DFT results

According to hybrid DFT (HSE06), Sc2TlP in P6_3/mmc, hexagonal has a calculated bandgap of 0.0 eV.
At the DFT (r2SCAN) level, the (11-23) surface of CaYAlO4 in R3m shows a surface energy per unit area of 0.9 J m-2.
At the DFT (r2SCAN) level, ScPd7As2 in I4/mmm, tetragonal shows a magnetic moment per atom of 0.0 μB per atom.
According to hybrid DFT (HSE06), MgVO3 in Cmcm (remark: without LO-TO splitting) has a highest Γ-point phonon frequency of 1020 cm^-1.
At the DFT (r2SCAN) level, K4IrO5 in C2, monoclinic shows a heat of formation of -1.3 eV atom⁻¹.
At the r²SCAN0 level, Pd8Pt7OsF48 in R-3, rhombohedral (remark: the magnetic order is undecided) shows a magnetic moment per atom of 0.2 μB per atom.
According to PBE0, KOCN (potassium cyanate) in Ima2, orthorhombic has a calculated bandgap of 7.0 eV.
At the DFT (r2SCAN) level, the (015) VFe4 surface in Fmmm, orthorhombic shows a work function Φ of 3.7 eV.